With DFT (r2SCAN), we obtain for the P interstitial (P_i) in c-AsB (in the most stable geometry along its diffusion pathway) (remark: a rival form or path lies close; not checked against measurements) a minimum eigenvalue of the elastic dipole tensor P(q = +1), electron chemical potential at the VBM (positive for a defect that expands the host) of 16.3 eV, an intermediate principal component of the defect elastic dipole in charge state +1, Fermi energy at the valence-band maximum, positive for a defect that expands the host of 17.7 eV and a most positive principal value of the elastic dipole tensor for charge state +1, Fermi level pinned at the VBM (positive for an expansive defect) of 37.7 eV. Calculations on an extra Mo atom in amorphous Na2Si2O5 (charge +3, Fermi level at mid-gap, mean over cells' lowest sites) with r2SCAN+rVV10 on r2SCAN geometries (remark: not checked against measurements; a learned potential made the glass) yield a solution energy relative to bulk Mo of 2.42 eV and a formation energy with μ_Mo set to the energy of an isolated Mo atom of -3.57 eV. With hybrid DFT (HSE06), we obtain for Sn replacing Ga neighboring the H interstitial (Sn_Ga–H_i) in wurtzite GaN [P63mc, hexagonal] (charge +1, spin 1/2, about Cs symmetry, nucleus: H with 1 N at 1.03 Å, part of the defect, 3.57 Å from the atom with the most spin) (remark: this charge is never the stable one) a ¹H principal hyperfine coupling constant (smallest in magnitude) of 134 MHz, an intermediate-magnitude principal value of the ¹H hyperfine tensor of 134 MHz and a ¹H HFC Azz (principal value of largest magnitude) of 143 MHz. With hybrid DFT (HSE06), we obtain for interstitial ruthenium within the layer of free-standing single-layer 2H-MoS2 (remark: the same atoms are lower as another defect; such sites, shapes and spins missed their lab check) a net magnetic moment from spin at q = -1 of 1 μ_B, a nearest-neighbour Ru–Mo distance in charge state -1 of 2.20 angstrom and a net atomic charge of Ru from Bader analysis, charge state -1 of 0.20 e. Calculations on an In atom (bonded to 4 O and 1 H; to 5 O without the defect; 1.95 Å from the defect) at an O vacancy holding one H (charge +1; as H on metal; the missing O was bonded to 1 In and 2 Ga; nearest metals Ga at 1.7 Å, In at 2.2 Å, Ga at 2.4 Å, In at 3.2 Å and Ga at 3.6 Å) in amorphous In-Ga oxide (In:Ga = 1:2) with LAK on r2SCAN geometries (remark: such values missed their lab check, which had only other elements; a learned potential made the glass) yield a ¹¹⁵In C_Q of -93 MHz. With LAK on r2SCAN geometries, we obtain for the P63mc phase of GaN incorporating 1.2×10²¹ Sn atoms per cm³ in place of 2.78% of its N atoms (neutral dopants arranged periodically, fixed undoped r2SCAN cell, without spin-orbit interaction) (remark: not checked against measurements) a theoretical mean energy of the minority-spin Sn p level in the gap above the valence band edge of 1.80 eV, a theoretical E − EV at the bottom of the minority-spin Sn p gap level of 1.36 eV, a theoretical top of the minority-spin Sn p level in the gap above the valence band edge of 2.37 eV, a fractional occupation of the minority-spin Sn p level within the gap of 67 % and a share on Sn of the minority-spin Sn p level in the gap of 35 %. Calculations on Ca replacing La neighboring Mg replacing Al (Ca_La–Mg_Al) in rhombohedral perovskite AlLaO3 (most favourable atomic arrangement for each defect charge) with DD-r2SCAN (remark: rough, as the host's stress is far from linear; the pair may not be bound; not checked against measurements) yield a ∂(ε(0/-2) − E_VBM)/∂P of -6 meV/GPa and a rate of change with pressure of EC − ET for the (0/-2) level of -3 meV/GPa. Calculations on the reaction 2 Ni(tmeda)Cl2(g) + 7 Al(C2H5)3(g) → Ni2Al3(s) + 4 Al(C2H5)2Cl(g) + 2 tmeda(g) + 13 C2H4(g) + 13/2 H2(g) (tmeda: tetramethylethylenediamine) with ωB97M-V with measured sublimation enthalpies and rev-vdW-DF2's formation energy of the solid (remark: this method missed its lab check) yield a ΔHr at 298 K of 5.22 eV. Calculations on the gas-phase dissociative electron attachment e⁻ + Mg(OH)(Me-amd) → Mg(Me-amd)⁻ + OH (Me-amd: N,N'-dimethylacetamidinato) with r2SCAN-D4//ωB97X-D3(BJ) (remark: not checked against measurements) yield a reaction threshold energy from thermochemistry at 0 K of 4.31 eV. Calculations on a vacant O site neighboring the H interstitial (Va_O–H_i) in m-HfO2 (O site, CN = 3 (Hf), d_avg = 2.08 Å, M = 1 μB (q = 0), 0 μB (q = -1), metastable at q = -1) with DFT (r2SCAN) (remark: one charge is never the lowest (negative U); this method missed its lab check) yield a (0/−1) charge transition level above the VBM of 4.50 eV and a (0/−1) charge transition level below the CBM of 0.09 eV. Calculations on gaseous MoCl(PMe3)2 (name: chlorobis(trimethylphosphine)molybdenum) with binary-encounter-Bethe (BEB) theory on G0W0 levels//ωB97X-D3(BJ) (remark: not checked against measurements) yield a total EI cross section (50 eV) of 39.1 Å², a total EI cross section (70 eV) of 39.9 Å², a total EI cross section (100 eV) of 37.8 Å², a total EI cross section (200 eV) of 28.8 Å², a total EI cross section (500 eV) of 16.4 Å² and a total EI cross section (1000 eV) of 9.81 Å². With PBEsol on r2SCAN geometries, we obtain for an extra Ta atom in amorphous Cu50Zr50 (relaxed from the largest voids, mean over sites) (remark: not checked against measurements; a learned potential made the glass) a solution energy relative to bulk Ta of 1.15 eV and a solution energy at the saddle point of the lowest-barrier hop, relative to bulk Ta of 2.07 eV. Calculations on the reaction O-H* + WF6 → O-WF5* + HF (first ligand exchange) on bixbyite In2O3(111) with a bridging hydroxyl coverage of 3.4 OH/nm² (A = 1.78 nm² per surface cell) with rev-vdW-DF2//r2SCAN+rVV10 (remark: not checked against measurements) yield a ΔE_rxn from the separated reactants to the separated products, at the most favourable site found of -1.11 eV. With rev-vdW-DF2, we obtain for gaseous Ag2(C10H19N2)2 (C10H19N2 has SMILES CC(C)(C)N=C1CCC(C)(C)[N-]1) (derived from the crystal (space group P21/c, 2 formula units per primitive cell)) a lowest harmonic vibrational frequency of 10 1/cm. With r2SCAN+rVV10, we obtain for the band of the bend of OH bonded to Si (mixed with the motion of the slab's own bonds; the 3rd highest in wavenumber of 3 such; one mode per cell) at the reacting site before the step O-H* + SiMe3(NMe2) → O-SiMe2(NMe2)* + CH4 on amorphous SiO2 with 4.1 OH per nm² (1.5 nm² cell) (remark: not checked against measurements; one small patch, and a learned potential made the glass; less sure, as it couples to atoms that were held) an integrated IR absorption intensity per cell, polarised along the surface normal of 14 km/mol. With ωB97M-V//r2SCAN+rVV10, we obtain for the ligand transfer F* + Zn(C2H5)2 → C2H5* + ZnF(C2H5), which hands C2H5 to a top Al atom (originally bonded to 2 O and 2 F) on fluorinated α-Al2O3 (0001) surface with an F coverage of 10.2 nm⁻² (surface area of 1.37 nm² per cell) (remark: not checked against measurements; the starting site has a lower form) an energy of the most stable bound state found, relative to the separated reactants of -1.56 eV and a ΔEr from the lowest-energy bound state found to the separated products of 1.94 eV. Calculations on the band of the umbrella of CH3 bonded to C (2 modes per cell) at the reacting site after the step ZnEt2 → ZnEt* + Et* on Ru(0001) (clean) (in-plane cell area of 1.0 nm²) with DFT-PBEsol (remark: not checked against measurements; the product may have lower forms) yield an integrated IR absorption intensity per cell, polarised along the surface normal of 2.8 km/mol. With rev-vdW-DF2, we obtain for the cleavage of AlH2I* into AlH2* and I* on Al/Cu-terminated η2-CuAl(001) (setting with b shortest and a longest) a stretched Al-I bond length in the TS geometry (bond breaking) of 2.92 angstrom, a transition-state imaginary-mode wavenumber with immobile slab atoms, sign dropped of 11 1/cm, a net Bader charge on the adsorbate in the activated complex of -0.91 e and a ΔZPE‡ (forward) of -0.02 eV. Calculations on silicon and cerium co-doped HfO2, antipolar orthorhombic phase (Pbca), at 6.25% and 6.25% of cation sites, respectively (unstressed, disorder represented by a single Hf28Si2Ce2O64 quasirandom cell) with r2SCAN+rVV10 yield a crystal volume per cation-sublattice site of 33.19 Å3. With LAK on r2SCAN geometries, we obtain for an O atom (bonded to 3 In and 1 Zn; 3.85 Å from the defect) at interstitial H (charge -1; as a hydroxyl; nearest metals In at 2.6 Å, In at 2.7 Å, In at 2.7 Å, In at 3.0 Å and In at 3.1 Å) in amorphous InZnO_x (In/Zn = 5/1) (remark: such values missed their lab check; a learned potential made the glass; it may ionize in a larger cell; metals trap two of the electrons, and in HSE06 such forms are almost never as stable as charge +1; includes a lasting rearrangement of the glass) a ¹⁷O quadrupole coupling constant (C_Q) of -2.93 MHz. With LAK on r2SCAN geometries, we obtain for an O atom (bonded to 2 In, 1 Ga and 1 Zn; 2.89 Å from the defect) at an O vacancy holding one H (charge +1; as H on metal; the missing O was bonded to 2 In and 2 Zn; nearest metals Zn at 2.0 Å, In at 2.1 Å, In at 2.4 Å, Zn at 2.5 Å and Zn at 3.5 Å) in amorphous 2:1:3 indium-gallium-zinc oxide (remark: such values missed their lab check; a learned potential made the glass) a ¹⁷O quadrupole coupling constant (C_Q) of 1.69 MHz. With r2SCAN+rVV10, we obtain for a rearranged form of hydroxylated tetragonal SrTiO3(001), SrO-ended, with OH that bridge two Sr and lattice OH, after adsorbing 6.6 HF per nm² (1.21 nm² cell) (remark: a rebuilt layer, which a real surface needn't reach; from a provisional projection) an initial-state average ICOHP of the back bonds to O left unbroken, for surface Sr that gains 1 added F neighbors of -0.78 eV and a mean ICOHP of the intact Sr–O back bonds after modification, for surface Sr bonded to 1 added F of -0.67 eV. Calculations on an O atom (of a hydroxyl; neighbours In at 2.11 Å (which has 5 O), In at 2.17 Å (5 O); H at 0.974 Å; 0.97 Å from the defect) at interstitial H (charge -1; as a hydroxyl; nearest metals Ga at 2.5 Å, In at 2.7 Å, In at 2.8 Å, In at 3.2 Å and Ga at 3.2 Å) in amorphous 1:4:1 indium-gallium-zinc oxide with HSE06 ΔSCF on r2SCAN geometries (remark: a learned potential made the glass; metals trap two of the electrons, and in HSE06 such forms are almost never as stable as charge +1; without the cell's charged background, about 0.2 eV higher per unit of positive charge) yield an O 1s core-level binding energy shift relative to the O average in the defect-free film of 0.61 eV. Calculations on substitutional Si on the As site at the As core of the undissociated 60° dislocation in GaAs (gallium arsenide) [F-43m, cubic] (Burgers vector 1/2⟨110⟩, line along ⟨110⟩, glide plane (111), core structure: glide set, with a 5/7 ring and a single period, one defect per 16.0 Å of line) with HSE06 on r2SCAN geometries (remark: the same calculation in r2SCAN missed its lab check in Si; includes the potential of a charged line, which depends on the cell) yield a binding energy to the dislocation (positive = attractive) for a mid-gap Fermi level, charge state +1 at the core and -1 in the bulk of 0.82 eV and a dislocation binding energy of the defect with charge -1, positive if attractive of 0.28 eV. With r2SCAN+rVV10, we obtain for an As atom (bonded to 3 H, and to Si of the surface) of intact adsorbed AsH3 on clean Si0.5Ge0.5(100)-p(2×2) with buckled dimers (adsorbed at a surface density of 0.82 × 10¹⁴ per cm²) (remark: one random arrangement of the alloy; at best metastable, as a reacted form is lower) a length of the shortest arsenic–hydrogen bond of 1.50 angstrom, a longest As–H bond of 1.51 angstrom, an As–Si(surf) bond length of 2.42 angstrom and a vertical position with respect to the top non-H surface atom prior to adsorption of 1.4 angstrom. Calculations on the gas-phase protolysis Sc(Me-amd)3 + CH3OH → Sc(Me-amd)2(CH3O) + HMe-amd (HMe-amd: N,N'-dimethylacetamidine, Me-amd: N,N'-dimethylacetamidinate) with PW6B95-D3(BJ)//ωB97X-D3(BJ) (remark: the same calculation in ωB97M-V missed its lab check on activation energies; the saddle lies below the separated products) yield a Δ‡H at 298 K (singlet PES, referenced to separated reactants) of -46.5 kJ/mol. Calculations on the reaction H2(g) + Cl* → H* + HCl(g) (exchange with a surface group; the two bonds swap partners) at a surface Si atom on otherwise H-saturated 3C-SiC(001)-2×1 slab (Si-H at a neighbouring site, 1.52 nm² periodic surface cell) with transition-state theory on HSE06-D3(BJ)//r2SCAN+rVV10 (remark: not checked against measurements) yield a lg(r/s⁻¹) per free surface site, gas → TS, 1 Torr, 1100 °C of -3.5, a lg(r/s⁻¹) per free surface site, gas → TS, 1 Torr, 1350 °C of -2.3 and a lg(r/s⁻¹) per free surface site, gas → TS, 1 Torr, 1600 °C of -1.3. Calculations on Si on Ru's site (in the electrode's outer plane; nearest its centre are Si at 0.0 Å, Ru at 2.5 Å and Ru at 2.5 Å) in a stack of amorphous SiO2 between Ru(0001) electrodes with 1.1 more O per nm² with PBEsol on r2SCAN geometries (remark: atoms' shifts narrowly missed their lab check; one small model of the interface) yield a defect-induced Si 2p core-level binding-energy shift without final-state effects, for an individual atom 3.8 Å from the defect centre of -0.44 eV and a defect-induced Ru 3d core-level binding-energy shift without final-state effects, for an individual atom 4.0 Å from the defect centre of 0.03 eV. Calculations on an ordered monolayer of the thiol C6H5F9S (R-SH → RS* + ½ H2, R = 1H,1H,2H,2H-perfluorohexyl) on unmodified iridium (111) (2.62 molecules per square nanometre, with 1 in the computational cell) with BEEF-vdW on rev-vdW-DF2 geometries (remark: this kind of calculation missed its lab check; such changes were mostly too negative) yield a coating-induced work function change of -0.40 eV. Calculations on gaseous SnCl3(hfac)⁻ (doublet, anion of: trichloro(hexafluoroacetylacetonato)tin) with ωB97X-D3(BJ) yield a Hirshfeld partial charge on tin of 0.61 e, a least positive Hirshfeld charge at a single Cl center of -0.28 e, a most positive Hirshfeld charge on a single Cl atom of -0.23 e, a Hirshfeld charge on the hexafluoroacetylacetonato ligand of -0.86 e, a Hirshfeld spin population ρ_spin(Sn) of 0.02 and a Hirshfeld spin population on each Cl atom of 0.00. With hybrid DFT (HSE06), we obtain for Al on Mg's site in MgZnO2 [Pmc21] (an ordered alloy, with the pure elements as reservoirs) (remark: not checked against measurements) an E_form (EF at midgap) of -2.14 eV, a stable charge state q at midgap EF of 1 e and a defect formation energy at the valence band maximum (q = +1) of -4.07 eV. With harmonic transition-state theory on optB88-vdW//rev-vdW-DF2, we obtain for the reaction RhCl(CO)2* → RhCl(CO)* + CO* on Rh(111) precovered with 6.0 CH3 per nm² (1.01 nm² cell) (remark: the same calculation in rev-vdW-DF2 missed its lab check on clean surfaces' barriers; the barrier may be too high, as the path starts above the reactants' lowest state; the layer rearranges into a higher form than its reference, and a lower one may exist; the search may have missed a lower arrangement of the layer; any barrier to entering the layer is left out; may be too fast, as any rise to the separated fragments isn't counted) a log10 of the reactive uptake coefficient at 300 °C, excluding site blocking by the layer of 0.0.